First-principles data

Crystal & Space group & System & Functional & Result \\
\hline
cubic perovskite MgCsF₃ & - & P4/mbm starting geometry & PBEsol & volume 14.6 Å³ per atom \\
Os₂PuSi₂ & I4/mmm, No. 139 & - & PET-OMat-S (machine-learned potential) & formation energy -0.59 eV per atom \\
CdPb₃Se₄ & P4/mmm, No. 123 & ε_biax = +2% in the (100) plane & LDA & volume 26.7 Å³ per atom \\
Au₂BaSi & P6₃/mmc, No. 194 & in the unit cell of BaNi₂Si & HSE06 & calculated band gap 0.00 eV \\